Computed values

Formula & Case & Method & Remark & Result \\
\hline
Cu(111) (A1)/NiAl(110) (CsCl prototype) heterojunction & bottom layer named first, 16:8 surface-cell coincidence, residual strain ≤ 2.6%, close-packed rows at 10° to those of the preceding crystal & RPBE & the same calculation in r2SCAN missed its lab check; an idealized interface & work of adhesion (between the lower Cu and the upper NiAl) 2.09 J/m² \\
adlayer of acac on Si-terminated IrSi(011) (axes b < a < c) & 1.57 nm² cell, acac: acetylacetonate & RPBE//rev-vdW-DF2 & not checked against measurements & mean formation energy per adsorbate (0.6 per nm², against CH4(g), H2O(g) and H2(g)) 5.89 eV; mean formation energy per adsorbate (1.3 per nm², against CH4(g), H2O(g) and H2(g)) 5.86 eV; mean formation energy per adsorbate (1.9 per nm², against CH4(g), H2O(g) and H2(g)) 5.71 eV; mean formation energy per adsorbate (2.5 per nm², against CH4(g), H2O(g) and H2(g)) 5.66 eV; mean formation energy per adsorbate (3.2 per nm², against CH4(g), H2O(g) and H2(g)) 6.21 eV; mean formation energy per adsorbate (5.1 per nm², against CH4(g), H2O(g) and H2(g)) 7.00 eV \\
hydrogen abstraction from N$_{2}$H$_{4}$* by acac*, yielding NH$_{2}$NH* and Hacac*, on Ru(0001) & Hacac: acetylacetone (enol), acac: acetylacetonate & harmonic transition-state theory on optB88-vdW//rev-vdW-DF2 & the same calculation in rev-vdW-DF2 missed its lab check on barriers; close to its periodic image, so may depend on the cell's size; a lower minimum lies just before the saddle & log10 of the forward rate constant in s⁻¹ (200 °C, per site at unit coverages) 12.0; log10 of the forward rate constant in s⁻¹ (300 °C, per site at unit coverages) 12.0; log10 of the forward rate constant in s⁻¹ (400 °C, per site at unit coverages) 12.0 \\
InGaZnO$_{4}$ (amorphous, low density, 4.75 g/cm³) & O atom (bonded to 1 Ga and 2 Zn; 3.28 Å from the defect) at an O vacancy holding one H (charge -1; as H on metal; the missing O was bonded to 2 In and 1 Ga; nearest metals Ga at 1.8 Å, In at 2.2 Å, Zn at 2.7 Å, Ga at 3.0 Å and In at 3.2 Å) & r²SCAN & not checked against measurements; a learned potential made the glass; it may ionize in a larger cell; metals trap two of the electrons, and in HSE06 such forms are almost never as stable as charge +1; without the cell's charged background, about 0.2 eV higher per unit of positive charge; with the core hole its sign may differ & initial-state O 1s binding-energy shift (relative to its element's mean in the defect-free film) -0.83 eV; initial-state O 1s binding-energy shift (relative to the same atom without the defect) 0.01 eV \\